DFT results

When orthorhombic ordered Ge0.75Si0.25Te (Pmn2_1, #31) is calculated with r²SCAN+rVV10, the germanium 4s occupation number per atom is 1.9, the occupied Ge 4s band center relative to the valence band maximum is -7.73 eV, the germanium 4p occupation number per atom is 2.2, the silicon 3p occupation number per atom is 2.3, the tellurium 5s occupation number per atom is 1.8 and the occupied Te 5s band center relative to the valence band maximum is -11.77 eV.
We ran r²SCAN+U on trigonal VSnMnF6 (P-31c, #163) and found that its vanadium 3d occupation number per atom is 3.4, its occupied V 3d band center relative to the valence band maximum is -0.76 eV, its fluorine 2p occupation number per atom is 5.7 and its occupied F 2p band center relative to the valence band maximum is -6.37 eV.